formula & system & method & remark & axial ⁹¹Zr hyperfine coupling b (A∥ = a + 2b) [MHz] \\
\hline
m-zirconium dioxide & Mo dopant on a Zr site (Mo_{Zr}), charge -1, spin 3/2, about C1 symmetry, nucleus: Zr with 7 O at 2.06 to 2.27 Å, 3.18 Å from the atom with the most spin & PBEsol on HSE06 geometries & hardly checked against measurements for such a metal; the isotropic part lacks core polarization & -0.27 \\